Calculated properties

With DFT-HSE06, we obtain for a (0 1 0)-oriented surface of YBiO4 [C2/c] (2 O termination above Y, from the bulk band edges) a valence band maximum below the vacuum level of 8.7 eV.
With DFT-r2SCAN, we obtain for the (001) surface of K2CdPb [Cmcm] (ending in half a plane of Cd over K2Pb) an electron work function of 3.0 eV.
With DFT-HSE06, we obtain for Bi2RhSe4Br [C2/m] a calculated single-layer band gap of 1.84 eV.
With DD-RSH-CAM, we obtain for a F atom occupying a Te lattice site in hexagonal CdTe an ε(+/−) − E_v of 1.52 eV and an E_c − ε(+/−) of 0.51 eV.
Calculations on a substitutionally disordered alloy of (BaxCa1−x)2CuO3 (x = 0.1) [Immm] with DFT-HSE06 yield a calculated band gap E_g of 3.2 eV.
With DFT-r2SCAN, we obtain for an O atom occupying a P lattice site neighboring a S atom occupying a P lattice site in InP a lowest energy found at a separation of 5.91 Å relative to the nearest-neighbor pair (charge state +2) of -0.09 eV.
With r²SCAN+rVV10 with HSE06 band edges, we obtain for a C atom occupying a P lattice site in Ba2GeP2 [P21/c] (Wyck. 4e, frac. coords [0.24, 0.6, 0.66]) a 300 K emission peak width (FWHM) for capture of a VBM hole by the -1 charge state of 0.23 eV.
With r²SCAN+rVV10, we obtain for CrSe2 [P-3m1] a magnetization M of 0.8 μ_B/atom.
Calculations on K on Ba's site in BaCu2O2 [I41/amd] with r²SCAN with HSE06 band edges yield an ε(0/−) − E_v of 0.07 eV and an E_c − ε(0/−) of 2.52 eV.
Calculations on a (1 1 0)-oriented surface of Ca2RhCuIn [Imm2] (Ca termination above RhCu) with DFT-r2SCAN yield an electron work function of 2.5 eV.
Calculations on a (1 0 3)-oriented surface of Ruddlesden-Popper Sr3Fe2O6 [I4/mmm] (Sr termination above 2 O) with r²SCAN+U yield a vertical relaxation of surface strontium (negative towards the centre of the slab) of -0.35 Å.
Calculations on a (1 1 1)-oriented surface of La3InB [Pm-3m] (a half-occupied layer of B termination above La3In) with DFT-r2SCAN yield a γ_surf of 0.9 J/m².
Calculations on Hg vacancy in HgCd3Cl8 [R-3m] with r²SCAN+rVV10 with HSE06 band edges (remark: further charges may be stable) yield an ε(+/0) − E_v of 0.54 eV, an E_c − ε(+/0) of 3.23 eV, an ε(0/2−) − E_v of 1.32 eV and an E_c − ε(0/2−) of 2.46 eV.
With DFT-r2SCAN, we obtain for a (11-20)-oriented surface of NdMgPt [P-62m] (a half-occupied layer of Mg termination above 2 Mg and, on the other side, a half-occupied layer of Mg termination above 2 Nd) a mean specific surface energy of 1.07 J/m² and a mean tensile surface stress τ (in-plane average) of 1.3 N/m.
With DFT-r2SCAN, we obtain for a (0001)-oriented surface of Ca3Ir(CN)3 [P63/m] (Ca3Ir(CN)3 termination above Ca3Ir(CN)3, from the bulk band edges) an E_vac − E_CBM of 2.4 eV.
Calculations on a Ti atom occupying an Al lattice site in BaAl2(P2O7)2 [P-1] with r²SCAN with HSE06 band edges yield a number of unpaired electrons per defect of charge +1 of 0.00, a number of unpaired electrons per defect of charge 0 of 1, a number of unpaired electrons per defect of charge -1 of 2 and a number of unpaired electrons per defect of charge -2 of 1.
Calculations on a (1 1 1)-oriented surface of perovskite-type TmRh3B (a half-occupied layer of B termination above TmRh3) with DFT-r2SCAN yield a vertical relaxation of surface boron (negative towards the centre of the slab) of -0.12 Å.
Calculations on the S vacancy in Rb2Ag4S3 [C2/m] (Wyckoff site 4i, x = 0.03, y = 0, z = 0.77) with DFT-HSE06 (remark: further charges may be stable) yield an ε(2+/0) − E_v of 0.52 eV and an E_c − ε(2+/0) of 0.42 eV.
With r²SCAN with HSE06 band edges, we obtain for O vacancy in MgGeO3 [Pbca] (site 8c at 0.03 0.69 0.49, in the growth that favours it most) (remark: further charges may be stable) an E_form (E_F at midgap) of 0.91 eV.
With r²SCAN with HSE06 band edges, we obtain for a N atom occupying an O lattice site in α-SrSiO3 [C2/c] (Wyckoff position 8f (0.11, 0.31, 0.75), at the chemical potential limit most favorable to the defect) (remark: further charges may be stable) an E_form at the VBM (q = 0) of 2.17 eV and an E_form at the VBM (q = -1) of 4.64 eV.
Calculations on Sn on Sr's site in SrSn(PO4)2 [C2/c] (in the growth that favours it most) with r²SCAN with HSE06 band edges (remark: further charges may be stable) yield an E_form (E_F at midgap) of 0.47 eV.
With r²SCAN with HSE06 band edges, we obtain for a Li atom occupying a Ca lattice site in Sr2CaO3 [P-3m1] a ZPL energy for electron capture by the 0 charge state of 3.82 eV, a relaxation energy for electron capture in charge state 0 of 0.91 eV, an avg. phonon energy (e⁻ capture at q = 0) of 45 meV, a lower bound on the Huang–Rhys factor S for electron capture in charge state 0 of 20.1, a classical CC-diagram barrier to nonradiative electron trapping by a defect of charge 0 of 2.33 eV and an emission peak energy for radiative electron capture in charge state 0 of 2.91 eV.
Calculations on a (10-10)-oriented surface of wurtzite MgTe (MgTe termination above MgTe, from the bulk band edges) with r²SCAN+rVV10 yield an E_vac − E_CBM of 3.0 eV.
Calculations on a substitutionally disordered alloy of CdSn(As1−xPx)2 (x = 0.75) [I-42d] with r²SCAN+rVV10 yield a mean separation between nearest-neighbor cadmium and arsenic atoms of 2.64 Å, a mean separation between nearest-neighbor cadmium and phosphorus atoms of 2.57 Å, a mean separation between nearest-neighbor tin and arsenic atoms of 2.60 Å and a mean separation between nearest-neighbor tin and phosphorus atoms of 2.52 Å.